First-principles data

orthorhombic scandium niobium boride ScNb2B4 in Immm by vdW-DF3-opt2 → density of states N(E) averaged over approximately E_F ± 0.2 eV 0.241 states/eV per atom
tetragonal intermetallic InSn in I4_1/amd, (1 1 0) surface, 8.6 Å thick layer by rVV10 (remark: doubtful) → density of states N(E) averaged over approximately E_F ± 0.2 eV 0.516 states/eV per atom
tetragonal intermetallic Pd4Cu5 in I4/mmm, (1 1 0) surface, 17.0 Å thick layer by BEEF-vdW → density of states N(E) averaged over approximately E_F ± 0.2 eV 0.508 states/eV per atom
tetragonal intermetallic ScW in P4/nmm, (1 0 1) surface, 11.8 Å thick layer by HSE06 hybrid DFT → density of states N(E) averaged over approximately E_F ± 0.2 eV 0.797 states/eV per atom
tetragonal ordered Hf0.4Zr0.6N in I4/mmm by r2SCAN+SOC → density of states N(E) averaged over approximately E_F ± 0.2 eV 0.315 states/eV per atom
orthorhombic intermetallic V11Co in Immm, (0 0 1) surface, 6.1 Å thick layer by r2SCAN+rVV10 → density of states N(E) averaged over approximately E_F ± 0.2 eV 1.560 states/eV per atom
rhombohedral intermetallic Au2Ag3 in R-3m, (0001) surface, 11.8 Å thick layer by DFT-LDA → density of states N(E) averaged over approximately E_F ± 0.2 eV 0.286 states/eV per atom
rhombohedral ZnLaAsN in R3m, (11-20) surface, 7.9 Å thick layer by r2SCAN meta-GGA → density of states N(E) averaged over approximately E_F ± 0.2 eV 0.656 states/eV per atom
monoclinic intermetallic Au5Zn2 in C2/c, (0 0 1) surface, 3.7 Å thick layer by r2SCAN meta-GGA → density of states N(E) averaged over approximately E_F ± 0.2 eV 0.285 states/eV per atom
orthorhombic calcium copper phosphide CaCuP2 in Cmcm, (0 0 1) surface, 12.8 Å thick layer by HSE06 hybrid DFT (remark: doubtful: the cells may differ in a second way, such as a distortion that only some of them made, so their differences needn't come from the stated change) → density of states N(E) averaged over approximately E_F ± 0.2 eV 0.126 states/eV per atom
monoclinic VZr2S4Te2 in Cm by HSE06+D3(BJ) → density of states N(E) averaged over approximately E_F ± 0.2 eV 0.196 states/eV per atom, spin polarization around the Fermi energy 30.46 %, maximum local spin moment 1.722 Bohr magnetons
tetragonal intermetallic Hf3Au5 in P4/mmm, (1 1 0) surface, 12.4 Å thick layer by r2SCAN meta-GGA → density of states N(E) averaged over approximately E_F ± 0.2 eV 0.503 states/eV per atom
tetragonal intermetallic Ti3Cu2Ga in P4/mmm by DFT-LDA → density of states N(E) averaged over approximately E_F ± 0.2 eV 1.009 states/eV per atom
tetragonal scandium cobalt iron germanide ScCoFeGe2 in I-4m2, (1 0 0) surface, 5.8 Å thick layer by DFT-LDA → density of states N(E) averaged over approximately E_F ± 0.2 eV 0.919 states/eV per atom, spin polarization around the Fermi energy -20.49 %, maximum local spin moment 1.861 Bohr magnetons
orthorhombic intermetallic MoCo2 in Cmcm, (0 0 1) surface, 4.1 Å thick layer by WC → density of states N(E) averaged over approximately E_F ± 0.2 eV 1.246 states/eV per atom, spin polarization around the Fermi energy -13.11 %, maximum local spin moment 0.859 Bohr magnetons
trigonal ZrHfCTe in P-3m1, (11-20) surface, 3.5 Å thick layer by rev-vdW-DF2 → density of states N(E) averaged over approximately E_F ± 0.2 eV 0.824 states/eV per atom
cubic intermetallic TiNbVIr in F-43m, (1 1 0) surface, 6.5 Å thick layer by r2SCAN meta-GGA → density of states N(E) averaged over approximately E_F ± 0.2 eV 1.009 states/eV per atom
V4Pd in Fmmm by HSE06 hybrid DFT → density of states N(E) averaged over approximately E_F ± 0.2 eV 0.818 states/eV per atom
orthorhombic titanium telluride TiTe in Pnma, (1 1 0) surface, 9.7 Å thick layer by DFT-LDA → density of states N(E) averaged over approximately E_F ± 0.2 eV 1.112 states/eV per atom
rhombohedral hafnium zirconium niobium nitride HfZr2NbN4 in R3m by HSE03 → density of states N(E) averaged over approximately E_F ± 0.2 eV 0.293 states/eV per atom
rhombohedral intermetallic Sc4PdZnGa2 in R-3m by DFT-LDA → density of states N(E) averaged over approximately E_F ± 0.2 eV 0.611 states/eV per atom
ScRhAs in P-62m, (10-10) surface, 11.4 Å film by HSE03 → density of states N(E) averaged over approximately E_F ± 0.2 eV 0.554 states/eV per atom
Mg5VRh6 in Cmmm, (010) surface, 6.5 Å film by rev-vdW-DF2 → density of states N(E) averaged over approximately E_F ± 0.2 eV 0.613 states/eV per atom
tetragonal intermetallic Sc2PdCu2 in P4/mbm by r2SCAN+rVV10 → density of states N(E) averaged over approximately E_F ± 0.2 eV 0.757 states/eV per atom
trigonal intermetallic Ru3RhPt2 in P3m1, (11-20) surface, 8.1 Å thick layer by r2SCAN+D3(BJ) → density of states N(E) averaged over approximately E_F ± 0.2 eV 1.431 states/eV per atom
TiNb2C in P63/mmc, (10-10) surface, 10.6 Å film by r2SCAN meta-GGA → density of states N(E) averaged over approximately E_F ± 0.2 eV 1.060 states/eV per atom
orthorhombic SnIn2Pd2RhY3 in Amm2, (0 1 0) surface, 19.7 Å thick layer by r2SCAN meta-GGA (remark: doubtful) → density of states N(E) averaged over approximately E_F ± 0.2 eV 0.635 states/eV per atom
Ca3LaGe2 in Pmc21, (110) surface, 4.2 Å film by DFT (PBEsol) → density of states N(E) averaged over approximately E_F ± 0.2 eV 0.713 states/eV per atom
TiWNi2Si2 in P21/m, (010) surface, 9.0 Å film by GAM → density of states N(E) averaged over approximately E_F ± 0.2 eV 0.741 states/eV per atom
Ti3Ga in Pmmn by r2SCAN+rVV10+SOC → density of states N(E) averaged over approximately E_F ± 0.2 eV 0.760 states/eV per atom
intermetallic Pd4Au4Ag, (100) film, with a thickness of about 8 Å, orientation given in the ordered crystal's own axes by HSE06 hybrid DFT → density of states N(E) averaged over approximately E_F ± 0.2 eV 0.437 states/eV per atom
cubic intermetallic PdAl2 in Fm-3m by DFT (PBEsol) → density of states N(E) averaged over approximately E_F ± 0.2 eV 0.383 states/eV per atom, ⟨v_F⟩ 10.64 10⁵ m/s